Calculated properties

| formula | symmetry | case | method | remark | result |
|---|---|---|---|---|---|
| rhombohedral FeLa2LiO6 | R-3 | Cr dopant on a Li site, sublattice concentration 1/4 | HSE06 | not the ground state | theoretical gap between filled and empty levels 2.078 eV; net spin moment of the cell 17 μB; largest spin moment on one atom 3.460 μB |
| L12 Pt3Ti | Pm-3m | Zr dopant on a Ti site, 25% Zr doping | PBEsol | - | density of states within about 0.4 eV of the Fermi level 0.587 states/eV per atom |
| monoclinic Ga6Y6Se2S | C2/m | - | PET-MAD-S 1.6 (machine-learned potential) | - | transverse speed of sound in a polycrystal 2.836 km/s; elastic Debye temperature 334.2 K |
| cubic InCu4Ca | F-43m | Ti dopant on a Ca site, sublattice concentration 1/4 | HSE06 | - | substitution energy 0.74 eV |
| trigonal VMo3S6Se2 | P3m1 | - | r2SCAN | - | density of states within about 0.4 eV of the Fermi level 0.125 states/eV per atom; spin polarisation near the Fermi level -40.70 %; largest spin moment on one atom 0.944 μB |
| tetragonal InAu2Mg3 (101) surface | P4/mmm | 9.5 Å thick layer | v2-sregTM | doubtful | density of states within about 0.2 eV of the Fermi level 0.341 states/eV per atom |
| orthorhombic Al10Cu2PtAg3 | Amm2 | - | r2SCAN | - | density 6.200 g/cm³; mean distance to the nearest neighbour 2.685 Å; lattice constant a 5.593 Å; lattice constant b 5.584 Å; lattice constant c 15.70 Å; mean distance from Ag to its 12 nearest neighbours 2.818 Å |
| CsLaSnF6 | P321 | - | PET-MAD-S 1.6 (machine-learned potential) | - | formation energy -3.47 eV per atom |
| fluorite-type NpH2 (111) surface | - | 11.8 Å thick layer | r2SCAN | not the ground state | work function 2.50 eV |
| triclinic Ti2CN | P-1 | - | LDA | - | density of states within about 0.4 eV of the Fermi level 0.320 states/eV per atom |
| monoclinic Ge7Si | Pm | neutral Ge monovacancy (site 4 of 14), 32-atom simulation cell, Si-rich chemical potentials | LDA | doubtful: it includes the strain energy of another functional's geometry | formation energy 2.39 eV |
| trigonal Zn2MgO3 (11-20) surface | P-3m1 | 9.0 Å thick layer | r2SCAN | - | electron affinity 3.85 eV |
| Ag7Cu | Cmmm | (100) surface, 15.5 Å film | LDA | - | work function 4.71 eV |
| tetragonal Ga10PdLa2 (101) surface | I4/mmm | 8.6 Å thick layer | PBEsol | - | theoretical band gap 0.00 eV |
| tetragonal Ga2Ti2Mg | P4/mbm | - | PBEsol | - | density of states within about 0.2 eV of the Fermi level 0.656 states/eV per atom; shear modulus (Hill average) 74.27 GPa; Young's modulus (Hill average) 180.4 GPa; elastic constant C11 186.7 GPa; elastic constant C12 45.60 GPa; elastic constant C13 84.52 GPa |
| hexagonal GaInPd2 | P6_3/mmc | Cd dopant on an In site, sublattice concentration 1/8 | r2SCAN | doubtful | substitution energy 0.44 eV |